Calculated properties

Crystal; Method; Triplet excitation energy [eV]
C_B(-1,-2) C_B(0,0) C_N(-1,-2) C_N(0,-1) defect in hBN; ΔSCF with r2SCAN; 2.82